Calculated properties

TaTi₅C₃ (P31m) | HSE | N(E) within ~0.2 eV of EF: 0.587 states/eV per atom
BaCa₂Mg (P4/mmm) | r²SCAN | N(E) within ~0.2 eV of EF: 1.248 states/eV per atom | mean Fermi velocity ⟨vF⟩: 2.888 10⁵ m/s | unscreened plasma energy averaged over polarisation directions: 3.442 eV | intraband plasma frequency ωp (E ∥ ab): 3.462 eV | Drude plasma energy ħω_p along the c axis: 3.404 eV | directionally averaged resistivity–mean free path product: 17.69 10⁻¹⁶ Ω m²
WSi₂C₃ (Imm2), +1.5% [001] uniaxial strain | BEEF-vdW | N(E) within ~0.2 eV of EF: 0.421 states/eV per atom | strain energy: 1.797 meV atom⁻¹ | stress along the uniaxial loading direction (positive for tension): 3.488 GPa
Ti₅Ag₃ (P-4m2) | GGA-PBEsol | N(E) within ~0.2 eV of EF: 1.282 states/eV per atom | near-EF spin polarization: 14.24 % | shear modulus (VRH average): 53.23 GPa | VRH Young's modulus: 140.3 GPa | C11: 222.4 GPa | C12: 80.60 GPa